- reaction of HF with In(OH)2(H2O)–PH2 (model compound for InP) that cleaves the In–P linkage in aqueous solution, with 3 extra explicit water molecules and 1 M etchant, route where the new group first attaches to the metal: ωB97M-V/SMD//B3LYP-D4 (remark: this method missed its lab check; no saddle was found, so a constrained structure stands in for it; includes the metal's uptake of water; the metal may hold too few waters) Gibbs energy at 25 °C of the second transition state, where the indium–fluorine bond forms, referenced to infinitely separated reactants 38.8 kJ mol⁻¹
- B4 ZnO, Ag at the Zn position, charge +1, spin 1, about Cs symmetry, nucleus: O with 3 Zn at 2.02 Å and 1 Ag at 2.13 Å, 2.13 Å from the atom with the most spin, mean of 2 alike: r2SCAN on HSE06 geometries (remark: in a test radical the isotropic part was over 25% off the all-electron value) isotropic part of the ¹⁷O hyperfine tensor -29.1 MHz, ¹⁷O anisotropic hfi parameter (A∥ − a)/2 -22.2 MHz
- amorphous SiO2 with 4.1 OH per 100 Å² of surface, dicarbonyl(cyclopentadienyl)(ethyl)ruthenium adsorbed on a full inhibitor layer of (dimethylamino)trimethylsilane (bound by SiMe3(NMe2) + H* → SiC3H9* + C2H7N; 2.8 per nm²), supercell area of 1.45 nm²: HSE06-D3(BJ)//r2SCAN+rVV10 (remark: not checked against measurements; one patch of a glass that a learned potential made; the slab has a lower form) energy of molecular adsorption, with negative values meaning bound -0.62 eV
- amorphous Al2O3 with 7.2 OH per 100 Å² of surface, tricarbonyl(cycloheptatriene)molybdenum adsorbed, 1.11 nm² surface unit cell, gas-phase pressure of 10 Pa: transition-state theory on optB88-vdW//r2SCAN+rVV10 (remark: not checked against measurements; one patch of a glass that a learned potential made; the slab has a lower form) log10 of the equilibrium fractional coverage by the intact molecule at 250 °C, ignoring reactions -3.6
- free pair of neutral arsenic and molybdenum atoms, lowest state found, impact parameter b = 0, vs. Ecm: scalar-relativistic LDA (remark: not checked against measurements) closest-approach distance at 1000 eV 0.620 Å, closest-approach distance at 3000 eV 0.4459 Å
- OH-terminated a-MoO3 (4.1 OH/nm²) as a model for molybdenum native oxide, reaction MoCl5 → MoCl4* + Cl* at a full inhibitor layer of 3-hexyne (bound by hexyne + H* → C6H11*; 2.7 per nm²), less one molecule per cell,, supercell area of 1.46 nm²: r2SCAN+rVV10 (remark: not checked against measurements; a product has no bond to the surface, and might desorb; one patch of a glass that a learned potential made) final-state energy with products adsorbed, relative to reactants at infinite separation -1.54 eV
- near-interfacial V_O defect with one H atom added, a-HfO2 on a-InGa3Zn2O8, 1.4 Å into the a-InGa3Zn2O8 from interface 1: hybrid DFT (HSE06) (remark: one site in one model; shallow levels aren't counted; the passivant doesn't stay bonded at the defect; includes a wider rearrangement of the stack; its depth differs with its charge) stable defect charge from VBM to CBM of amorphous InGa3Zn2O8 3 e
- B1 MgO, Pt interstitial: DD-RSH-CAM (remark: a lower state may be missing; a charge may not be stable; this method missed its lab check on levels) 0–0 transition energy for electron capture starting from charge state +1 4.44 eV, reorganization energy for electron capture by the q = +1 defect 1.58 eV, average phonon energy for electron capture in charge state +1 67 meV, Huang–Rhys factor (lower bound) for electron capture in the +1 charge state 23.7, classical barrier for nonradiative electron capture in the +1 charge state 1.30 eV, luminescence band maximum for radiative capture of an electron by the defect with charge +1 2.87 eV
- glassy HfO2, reaction Hf-O + H2O → Hf-OH + H-O of one molecule with one Hf-O bond, for one 2.21 Å Hf–O linkage taken as typical, its attacked Hf having 6 bonds to O and its outgoing O bridging 4 Hf at 92°, 97° and 121° to the linkage: transition-state theory on r2SCAN+rVV10 (remark: not checked against measurements; a learned potential made the glass; other bonds change too; rough, as the saddle's unstable mode wasn't resolved; no tunnelling or back reaction) log10 of the attempt frequency in s⁻¹ at 25 °C, including the zero-point energy factor 13.9, log10 of the attempt frequency in s⁻¹ at 400 °C, including the zero-point energy factor 13.5, log10 of the attempt frequency in s⁻¹ at 900 °C, including the zero-point energy factor 13.4
- a-InGaZnO (In:Ga:Zn = 1:1:2), In atom (bonded to 6 O; 3.76 Å from the defect) at interstitial H (charge +1; as a hydroxyl; nearest metals Ga at 2.4 Å, Zn at 2.5 Å, Zn at 2.6 Å, Zn at 2.8 Å and Ga at 2.9 Å): HSE06 on r2SCAN geometries (remark: such values missed their lab check, which had only other elements; a learned potential made the glass) ¹¹⁵In nuclear quadrupole coupling constant (C_Q) 172 MHz
- Mo(110)-(2×1) with 0.5 ML of O in threefold hollow sites, Ti atom (in Cl3Ti; bonded to 3 Cl, and to 2 O of the surface) of the adsorbed product of the step TiCl4 → TiCl3* + Cl*, surface concentration Γ = 0.89 nm⁻²: r2SCAN ΔSCF on r2SCAN+rVV10 geometries (remark: not checked against measurements; the product may have lower forms; less sure for a transition metal in a compound) Ti 2p3/2 CLS relative to Ti coordinated to 4 Cl in an isolated TiCl4 molecule, with the pre-adsorption surface work function added -4.19 eV, initial-state Ti 2p3/2 binding energy shift (vs. Ti bound to 4 Cl in gaseous TiCl4, work function of the adsorbate-free surface added) -0.55 eV, core-hole screening part of ΔEB(Ti 2p3/2) relative to Ti coordinated by 4 Cl in TiCl4(g), with the adsorbate-free work function Φ added -3.64 eV
- germanium-doped 4H-SiC (P6_3mc) containing 1.0×10²¹ cm⁻³ of substitutional Ge_C (2.08% of that sublattice), periodic neutral impurity centers of 3m symmetry, pseudo-cubic site with a first shell of 4 Si, pristine r2SCAN lattice vectors, non-SOC calculation: TASK on r2SCAN geometries (remark: not checked against measurements; another form is close in energy, and other methods may prefer it) electron–dopant scattering potential (rms matrix element × cell volume) for states 1.18 Å⁻¹ apart and 0.00 eV from the band edge 44 eV Å³
- alpha-Ga2O3: HSE06 (partly with r2SCAN force constants) + Boltzmann transport (3- and 4-phonon and isotope scattering) (remark: not checked against measurements) phonon thermal conductivity normal to the c-axis at 300 K 14.2 W m⁻¹ K⁻¹, lattice contribution to the thermal conductivity in the c direction at 300 K 15.6 W m⁻¹ K⁻¹ [expt.: Ga2O3 (β, C2/m): thermal conductivity = 21 W/(m K)]
- wurtzite GaN with Hf on 12.5% of the cation sites and compensating vacancies on 4.17% of the cation sites, stress-free, one quasi-random Ga40Hf6N48 cell, uniform polarization reversal through the layered hexagonal structure: DFT-PBEsol (remark: not checked against measurements) ferroelectric switching barrier 290.7 meV per formula unit, energy of the switched state referenced to the as-built state, dopants staying on the same sites -0.4 meV per formula unit, Psp (half the switching charge along c) 121.1 μC/cm2
- Li2CuAs (space group P63/mmc), r2SCAN structure: r2SCAN+SOC a-axis ρ₀λ figure of merit in the constant-mean-free-path approximation 48.5 ×10⁻¹⁶ Ω m², ρ₀λ product along c (constant mean free path approximation) 165 ×10⁻¹⁶ Ω m², ρλ product (constant mean free path, from the direction-averaged conductivity) 63.4 ×10⁻¹⁶ Ω m²
- low-density amorphous InGaZnO4 (5.53 g/cm³), O atom (bonded to 2 In and 1 Zn at 1.79 to 2.12 Å), defect-free, melt-quenched sample 3: r2SCAN with semicore states (remark: such values missed their lab check; a learned potential made the glass) C_Q(¹⁷O) 4.85 MHz